rhombohedral GaInZnO4 (R3m), vacancy on O's site, ordered model, (1 Zn + 3 In)-coordinated O site, neutral, 1e20 defects/cm³, averaged over directions | HSE06 (partly with r²SCAN force constants) + T-matrix and Boltzmann transport (remark: the same calculation in r2SCAN missed its lab check; the real, disordered material conducts heat much less well; probably a little high, from the phonon mesh; a lower structure may have been missed; this charge state may not be the stable one) | reduction of the lattice thermal conductivity at 300 K 30 % | added thermal resistivity at 300 K 17 m K/kW